Q: What does the study of a defect (r2SCAN, against HSE06's band edges) give for interstitial P in Mg2SeS [P-4m2]?
A: The defect formation energy for a midgap Fermi level, minimized over the allowed atomic chemical potentials is 3.08 eV and the formation energy of the interstitial with the Fermi level at midgap, referenced to the pure element is 3.08 eV.